Calculated properties

| formula | functional | interlayer adhesion energy [meV Å⁻²] | interfacial distance [Å] | interface dipole barrier [eV] |
|---|---|---|---|---|
| PtTe2 on Mo0.25W0.75Te2 | r²SCAN+rVV10 | 15.69 | 3.814 | 0.114 |